DFT results

Q: What does r2SCAN+rVV10 give for Cs3Ca2Cl6 (space group I4/mmm, #139)?
A: The volume per atom is 34.8 A^3/atom.

Q: What does r2SCAN+rVV10 give for the LaOBr(001)–Cd(0001) interface?
A: The interface spacing is 3.47 Å.